Calculated properties

## (11-20) CaKSbI<sub>6</sub> surface in P312, trigonal, 15.7 Å film
DFT-HSE06 results
conduction band minimum below the vacuum level: 3.8 eV

## Ga<sub>4</sub>Pd<sub>3</sub>Ba in P4/mmm, tetragonal, neutral vacancy on the gallium sublattice, 32-atom cell
DFT-PBEsol results
near-Fermi-level density of states (DOS, window half-width ≈ 0.4 eV): 0.460 states/eV per atom

## GaNiPtRh in F-43m, cubic
DFT-r2SCAN results
near-Fermi-level density of states (DOS, window half-width ≈ 0.2 eV): 0.981 states/eV per atom
avg. Fermi velocity v<sub>F</sub>: 2.089 10⁵ m/s
spin polarization ratio near the Fermi energy: -82.29 %
largest atomic spin magnetic moment: 0.829 μ_B

## SnZrRa<sub>2</sub>O<sub>6</sub> in Fm-3m, cubic, rubidium-on-radium substitution, 1 in 8
DFT (LDA) results
remark: doubtful: it includes the strain energy of another functional's geometry
substitutional energy: 4.3 eV

## Ba2MgP2 in Cmc21, (100) surface, 6.6 Å film
DFT-r2SCAN results
calculated minimum vertical band gap: 0.437 eV

## Ba6Mg2In in Fmmm, (001) surface, 9.1 Å film
DFT-r2SCAN results
calculated band-gap energy: 0.0 eV

## (110) AuMg<sub>2</sub>Sr surface in Cmcm, orthorhombic, 4.1 Å film
BEEF-vdW results
calculated band-gap energy: 0.0 eV

## (110) chalcopyrite AlLiTe<sub>2</sub> surface, 15.7 Å film
DFT (LDA) results
conduction band minimum below the vacuum level: 3.8 eV

## JBW-type SiO<sub>2</sub>, nitrogen-on-oxygen substitution (site 2 of 4), 1 in 24
r2SCAN+D4 results
substitutional energy: 5.3 eV

## Ti3MoAl2 in P-3m1
DFT (LDA) results
remark: doubtful: it includes the strain energy of another functional's geometry
ΔH<sub>f</sub>: -0.4 eV/atom

## In<sub>3</sub>N<sub>2</sub>P in P1, triclinic
DFT-HSE06 results
calculated electronic gap between occupied and empty levels: 0.043 eV

## RuSrP<sub>2</sub>O<sub>8</sub> in C2/m, monoclinic, arsenic-on-phosphorus substitution, 1 in 6
r2SCAN+D3(BJ)-ATM results
net spin magnetization integrated over the cell: 6 μ_B
largest atomic spin magnetic moment: 1.254 μ_B

## Bi<sub>2</sub>YbO<sub>4</sub>Cl in P4/mmm, tetragonal, neutral vacancy on the oxygen sublattice, 32-atom cell
DFT-PBEsol results
remark: doubtful: the average over energy may be far from the value at the Fermi level itself, and can even change the other way
near-Fermi-level density of states (DOS, window half-width ≈ 0.4 eV): 0.444 states/eV per atom

## InSbTe<sub>3</sub> in Pnma, orthorhombic, two-dimensional crystal, 4 layers
HSE06+D3(BJ) results
conduction band minimum below the vacuum level: 4.3 eV

## Al<sub>4</sub>Sc<sub>5</sub>La in P4/mmm, tetragonal, barium-on-lanthanum substitution, 1 in 4
r2SCAN+SOC results
remark: doubtful: it includes the strain energy of another functional's geometry
substitutional energy: 1.0 eV

## (010) BiGaSr surface in Pnma, orthorhombic, 9.7 Å film
DFT-PBEsol results
calculated band-gap energy: 0.0 eV

## TiSTe in R-3m, sheet, 2 layers
rVV10 results
remark: doubtful
work function φ: 5.2 eV

## Y4SnC2Bi in P-6m2
DFT-r2SCAN results
cell parameter a: 3.666 Å
c lattice constant: 15.57 Å
ρ: 6.482 g/cc
avg. NN distance r<sub>NN</sub>: 2.700 Å
minimum nearest-neighbour distance: 2.477 Å

## (110) AlCuRh<sub>2</sub> surface in Fm-3m, cubic, 8.3 Å film
DFT-PBEsol results
surface energy: 2.2 J/m2

## Nb<sub>3</sub>LiO<sub>8</sub> in P2<sub>1</sub>/m, monoclinic, zinc-on-lithium substitution, 1 in 4
DFT (LDA) results
remark: doubtful: it includes the strain energy of another functional's geometry
substitutional energy: 2.1 eV

## (010) AuY<sub>2</sub> surface in Pnma, orthorhombic, 14.7 Å film
DFT-HSE06 results
calculated band-gap energy: 0.0 eV

## Cs2ZnSnTe4 in I-42m, (100) surface, 9.0 Å film
DFT-PBEsol results
calculated minimum vertical band gap: 1.344 eV

## Ag<sub>3</sub>Pd<sub>4</sub> in I4/mmm, tetragonal
DFT-HSE06 results
remark: doubtful: it includes the strain energy of another functional's geometry
ΔH<sub>f</sub>: -0.1 eV/atom

## SnVS<sub>4</sub> in C2/m, monoclinic, two-dimensional crystal, 1 layer
HSE06+D3(BJ) results
magnetic moment: 0.2 μB/atom

## Y<sub>4</sub>SiSe<sub>3</sub> in I4/mmm, tetragonal, neutral vacancy on the selenium sublattice (site 2 of 2), 32-atom cell
DFT-PBEsol results
near-Fermi-level density of states (DOS, window half-width ≈ 0.4 eV): 0.365 states/eV per atom

## Ti6Sn2O in Fm-3m, neutral Ti interstitial, 36-atom cell, from the pure elements
SevenNet-l3i5 (machine-learned potential) results
defect formation enthalpy ΔH<sub>f</sub>: 3.8 eV

## vacancy-ordered double perovskite Cs<sub>2</sub>TeBr<sub>6</sub>, neutral vacancy on the cesium sublattice, 36-atom cell
DFT-r2SCAN results
remark: doubtful: the cell's symmetry or starting geometry may have kept it from a lower structure
largest atomic spin magnetic moment: 0.035 μ_B

## HfZr5Cu10 in I4/mmm
BLYP results
remark: doubtful: it includes the strain energy of another functional's geometry
energy relative to the composition-weighted average of Zr<sub>3</sub>Cu<sub>5</sub> and Hf<sub>3</sub>Cu<sub>5</sub> in their P4/mmm forms: -1.641 meV per atom

## GaPdSc, film with its surfaces parallel to the (001) planes, about 8 Å thick
DFT-HSE06 results
work function φ: 4.3 eV

## TaGaOCl₄ in C2, 2D sheet, 2 layers
TM results
ionization potential: 6.9 eV

## SnS in I4/m
rev-vdW-DF2 results
remark: doubtful: it includes the strain energy of another functional's geometry
ΔH<sub>f</sub>: -0.5 eV/atom
experiment: SnS (Pnma): formation enthalpy -100 kJ/mol (298 K)

## (110) SnNiMn surface in F-43m, cubic, 4.1 Å film
PBEsol+SOC results
work function φ: 4.3 eV